Within transition-state theory on r2SCAN+rVV10, the etch step (*O)3Si(OH) + HF(g) → (*O)2SiF(OH) + *OH (HF breaking the Si-O back bond, with a neighbouring group of the surface as the proton's relay) on a-SiO2 with a free-OH surface coverage of 1.4 groups/nm² (reaction site: Si, initial bonds to O: 1.62, 1.63, 1.65 and 1.66 Å, bond broken: 1.63 Å, cell area: 1.45 nm²) (remark: this method missed its lab check on barriers; one patch of a glass that a learned potential made; one site of one small amorphous model; other bonds change too; the surface is metastable, as it has a lower form) is found to have a log10 of the rate of passage through the TS in s⁻¹ per free site from the gas-phase reactant at 1 Torr and 25 °C of -13.2, a log10 of the rate of passage through the TS in s⁻¹ per free site from the gas-phase reactant at 1 Torr and 250 °C of -6.6, a log10 of the rate of passage through the TS in s⁻¹ per free site from the gas-phase reactant at 1 Torr and 600 °C of -3.1, a log10 of the rate constant in s⁻¹ for reaction from the adsorbed state at 25 °C of -10.2, a log10 of the rate constant in s⁻¹ for reaction from the adsorbed state at 250 °C of -0.7 and a log10 of the rate constant in s⁻¹ for reaction from the adsorbed state at 600 °C of 4.3.
Within transition-state theory on rev-vdW-DF2//r2SCAN+rVV10, the etch step (*Si)3Si• + COF2(g) → (*Si)3SiF + COF(g) (the dangling bond taking F from COF2) on Si(111), with one H on each top Si atom (1.15 nm² cell) (remark: r2SCAN+rVV10 missed its lab check on barriers; a lower path may exist; semilocal DFT tends to lower or remove radicals' barriers) is found to have a log10 of the rate of passage through the TS in s⁻¹ per free site from the gas-phase reactant at 1 Torr and 25 °C of -8.7, a log10 of the rate of passage through the TS in s⁻¹ per free site from the gas-phase reactant at 1 Torr and 250 °C of -3.7, a log10 of the rate of passage through the TS in s⁻¹ per free site from the gas-phase reactant at 1 Torr and 600 °C of -0.8, a log10 of the rate constant in s⁻¹ for reaction from the adsorbed state at 25 °C of -0.8 and a log10 of the rate constant in s⁻¹ for reaction from the adsorbed state at 250 °C of 5.1.